Simulation summary

Compound; Space group; Case; Functional; Remark; Result
amorphous InGaZnO₄ generated with a cooling rate of 270 K/ps; -; "O atom (bonded to 2 In, 1 Ga and 1 Zn; 3.48 Å from the defect) at interstitial H (charge -1; as H on metal; nearest metals Zn at 1.6 Å, In at 1.8 Å, Ga at 2.5 Å, Zn at 3.0 Å and In at 3.2 Å)"; LAK on r2SCAN geometries; "such values missed their lab check; a learned potential made the glass; usually not the lowest form at this charge"; C_Q(¹⁷O) -2.13 MHz
α-quartz SiO2; P3221; interstitial H, in the lowest form on its migration path; DFT (PBEsol); "a rival form or path lies close; not checked against measurements"; "relaxation volume of the defect with charge -1, electron chemical potential at the VBM 17.1 Å3; relaxation volume in charge state -1 with the Fermi level at the conduction band minimum 4.6 Å3"